zinc-blende gallium(III) arsenide, tellurium–gallium complex (Te_{As}–Ga_{As}), charge 0, spin 1/2, about Cs symmetry / r2SCAN on HSE06 geometries / spin population summed over all As atoms 0.35 electrons / spin population summed over all Ga atoms 0.60 electrons / spin population summed over all Te atoms 0.05 electrons